Calculated properties

With SevenNet-l3i5 (machine-learned potential), we obtain for CdNi$_{3}$ (I4/mmm, tetragonal) a formation energy of 0.11 eV/atom.

Calculations on WP (Fm-3m, cubic) with MACE-MPA-0 (machine-learned potential) yield a formation energy of 0.45 eV/atom.

With DFT-LDA, we obtain for Mn$_{2}$TiB$_{4}$ (Immm, orthorhombic) (remark: doubtful: it includes the strain energy of another functional's geometry) a formation energy of -0.70 eV/atom.

Calculations on GeSn$_{11}$ (P31m, trigonal) with PET-OMAD-S (machine-learned potential) yield a formation energy of 0.01 eV/atom.

Calculations on KBrF$_{2}$ (R-3m, rhombohedral) with DFT (r2SCAN) yield a formation energy of -1.93 eV/atom.

Calculations on In$_{2}$AuNi$_{2}$Pd (Cmmm, orthorhombic) with PET-OMat-S (machine-learned potential) yield a formation energy of -0.13 eV/atom.

Calculations on GaIn$_{2}$BN$_{4}$ (I-42m, tetragonal) with PET-OMAD-S (machine-learned potential) yield a formation energy of -0.23 eV/atom.

With DFT (r2SCAN), we obtain for Li$_{2}$GeSe$_{3}$ (Cm, monoclinic) a formation energy of -0.78 eV/atom.

With mBEEF, we obtain for Pd$_{2}$MgCaSi$_{2}$ (P-3m1, trigonal) (remark: doubtful: it includes the strain energy of another functional's geometry) a formation energy of -0.70 eV/atom.

Calculations on Cu$_{2}$MgSrAs$_{2}$ (P-3m1, trigonal) with PET-MAD-S 1.6 (machine-learned potential) yield a formation energy of -0.69 eV/atom.

Calculations on Sn$_{3}$Pb$_{5}$ (P4/mmm, tetragonal) with hybrid DFT (HSE06) yield a formation energy of 0.07 eV/atom.

Calculations on ZnCd$_{5}$Mg$_{2}$O$_{8}$ (P4mm, tetragonal) with TM (remark: doubtful: it includes the strain energy of another functional's geometry) yield a formation energy of -1.17 eV/atom.

With r2SCAN+rVV10, we obtain for NiCu$_{5}$Cr$_{2}$ (I4/mmm, tetragonal) a formation energy of 0.14 eV/atom.

With r2SCAN+rVV10, we obtain for CoCu4Ag4 (I4/mmm) (remark: not the ground state; doubtful: it includes the strain energy of another functional's geometry) a formation energy of 0.20 eV/atom.

With hybrid DFT (HSE06), we obtain for monoclinic Na2ScSbSe4 (P2/m, no. 10) (remark: doubtful: it includes the strain energy of another functional's geometry) a formation energy of -1.24 eV/atom.

With DFT (PBEsol), we obtain for CuLi2InF6 (R3) a formation energy of -2.32 eV/atom.

Calculations on VKS$_{2}$O$_{8}$ (C2/m, monoclinic) with mBEEF (remark: doubtful: it includes the strain energy of another functional's geometry) yield a formation energy of -2.06 eV/atom.

Calculations on Cd$_{5}$Se$_{2}$Te$_{3}$ (Immm, orthorhombic) with PET-OMat-S (machine-learned potential) yield a formation energy of -0.35 eV/atom.

With DFT-LDA, we obtain for MoBaS$_{4}$ (I4$_{1}$/a, tetragonal) (remark: doubtful: it includes the strain energy of another functional's geometry) a formation energy of -1.06 eV/atom.

With r2SCAN+D3(BJ)+SOC, we obtain for In$_{3}$ZnSr (I4mm, tetragonal) a formation energy of -0.43 eV/atom.

With PET-MAD-S 1.6 (machine-learned potential), we obtain for Ir3Rh3Pt2Al8 (Fmm2) (Fmm2 order with 43% unlike pairs) (remark: doubtful: it relaxed to a cell whose proportions differ from the given one's by over 8%) a formation energy of -1.07 eV/atom.

With DFT (PBEsol), we obtain for AuGaClBr3 (P1) a formation energy of -0.70 eV/atom.

Calculations on Co$_{3}$V$_{2}$Ti$_{3}$ (Immm, orthorhombic) with DFT (PBEsol) yield a formation energy of -0.30 eV/atom.

With PET-OMat-S (machine-learned potential), we obtain for RhFeCaP$_{2}$ (C2, monoclinic) a formation energy of -0.91 eV/atom.

Calculations on ZnMg$_{2}$HgTe$_{4}$ (Pmm2, orthorhombic) with DFT (PBEsol) yield a formation energy of -0.54 eV/atom.

Calculations on Pb2Ca2SbBiSe (I4mm) with DFT (r2SCAN) yield a formation energy of -0.71 eV/atom.

With PET-OMat-S (machine-learned potential), we obtain for TiCuLa$_{3}$Se$_{7}$ (P6$_{3}$, hexagonal) a formation energy of -1.58 eV/atom.

Calculations on MnFe (P4/mmm) with TM (remark: doubtful) yield a formation energy of 0.15 eV/atom.

With DFT-LDA, we obtain for C$_{5}$H$_{2}$BrI$_{2}$N (P2$_{1}$/c, monoclinic) a formation energy of 0.04 eV/atom.

With MACE-MPA-0 (machine-learned potential), we obtain for MgCdHg2Se4 (P3m1) a formation energy of -0.58 eV/atom.

Calculations on MgCoAgIn (P-42m) with SCAN+rVV10 (remark: doubtful: it includes the strain energy of another functional's geometry) yield a formation energy of -0.10 eV/atom.

With DFT (PBEsol), we obtain for In2NSb (P3m1) a formation energy of 0.13 eV/atom.